DFT results

Ba2SrSeO6 [Fm-3m] | r2SCAN | electronic permittivity: 3.82 | ionic permittivity: 13.0 | refractive index: 1.95 | birefringence: 0.000 | reflectance below the gap: 0.104 | electronic polarisability: 17.0 Å³ per formula unit
Ba3 Nb2 O9 V1 [P3̄m1, trigonal] | HSE06 | electronic permittivity: 6.15 | refractive index: 2.48 | birefringence: 0.003 | reflectance below the gap: 0.181 | electronic polarisability: 30.9 Å³ per formula unit
Cd3 O4 Zn1 [P4̄3m, cubic] | HSE06 | electronic permittivity: 4.63 | refractive index: 2.15 | birefringence: 0.000 | reflectance below the gap: 0.134 | electronic polarisability: 15.7 Å³ per formula unit
B1 O3 Y1 [Cmcm, orthorhombic] | r2SCAN | electronic permittivity: 3.34 | ionic permittivity: 8.12 | refractive index: 1.83 | birefringence: 0.017 | reflectance below the gap: 0.086 | electronic polarisability: 5.71 Å³ per formula unit
Al12 O19 Pb1 [P6₃/mmc, hexagonal] | HSE06 | electronic permittivity: 3.36 | refractive index: 1.83 | birefringence: 0.022 | reflectance below the gap: 0.086 | electronic polarisability: 31.1 Å³ per formula unit
2-MnP₄ | r2SCAN | electronic permittivity: 16.8 | ionic permittivity: 4.86 | refractive index: 4.10 | birefringence: 0.111 | reflectance below the gap: 0.370 | electronic polarisability: 14.6 Å³ per formula unit
O3 Sr2 Zn1 [Immm, orthorhombic] | HSE06 | electronic permittivity: 3.72 | refractive index: 1.93 | birefringence: 0.099 | reflectance below the gap: 0.101 | electronic polarisability: 10.2 Å³ per formula unit
Ba1 Ca1 F6 Zn1 [Imma, orthorhombic] | r2SCAN | electronic permittivity: 2.32 | ionic permittivity: 11.9 | refractive index: 1.52 | birefringence: 0.032 | reflectance below the gap: 0.043 | electronic polarisability: 9.60 Å³ per formula unit